First-principles data

- NbMoO5 (niobium molybdenum oxide) (Amm2, No. 38), (001) plane strained biaxially by -2.25%: DFT-PBEsol maximum distance from Nb to its first-shell neighbors 1.999 angstrom, (001) out-of-plane strain 2.231 %
- TaNbCN (Cm, No. 8), at p = 6 GPa: DFT-PBE maximum distance from Nb to its first-shell neighbors 2.255 angstrom, relative volume change -1.907 %
- TiNbVN3 (titanium niobium vanadium nitride) (Imm2, No. 44), uniaxial [100] strain of -1.5%: DFT-PBE maximum distance from Nb to its first-shell neighbors 2.210 angstrom, average strain perpendicular to the loading direction 0.401 %
- HfZrNb2O8 (hafnium zirconium niobium oxide) (Pmm2, No. 25), (001) plane strained biaxially by -0.5%: DFT-PBEsol maximum distance from Nb to its first-shell neighbors 2.383 angstrom, (001) out-of-plane strain 0.307 %